First-principles data

At the r²SCAN level, K2Zn13Te14 in P-4m2, No. 115 shows a net moment of 0.00 μB per atom.